DFT results

[r²SCAN] MgHfN2 (R-3m), -1.5% uniaxial strain along [0001]: E_strained − E_unstrained = 3.070 meV/atom, uniaxial stress (tension positive) = -5.696 GPa